First-principles data

Crystal	System	Functional	Remark	Result
a-HfO2 on a-Al2O3	O atom (bonded to 4 Hf at 2.11 to 2.60 Å; 5.7 Å into the amorphous HfO2 from the interface) in a stack	r²SCAN ΔSCF on HSE06 geometries	atoms' shifts narrowly missed their lab check; one small model of the interface	core-level shift (CLS) of O 1s from its mean binding energy at interior sites of the amorphous HfO2 0.06 eV
Cu in place of one Co atom in the top plane of the ferromagnetic Co(0001) surface	-	rev-vdW-DF2	-	perpendicular height of copper measured from the outermost atoms of the clean surface 0.18 angstrom; off-center displacement of Cu 0.18 angstrom; distance between Cu and the closest Co atom 2.49 angstrom; QTAIM charge of Cu -0.11 e; change in the slab's magnetic moment -1.8 μB; max. host atom displacement 0.03 angstrom
Si0.5Ge0.5(100)-(2×1), with one H on each dimer atom, after adsorbing 0.8 O per nm²	removal of one surface atom as SiH(g), 1.23 nm² cell	RPBE//r²SCAN+rVV10	not checked against measurements; a rebuilt layer, which a real surface needn't reach; an upper bound; one random arrangement of the alloy	removal energy at the easiest site found, with any ligands taken from the surface 4.66 eV
reaction of adsorbed MoBr4 with adsorbed H to form adsorbed MoBr3 and adsorbed HBr on the Si-terminated (110) facet of Mo3Si	-	RPBE//rev-vdW-DF2	this method puts whole depositions too far uphill	surface reaction energy ΔE, each adsorbate in its own cell 0.37 eV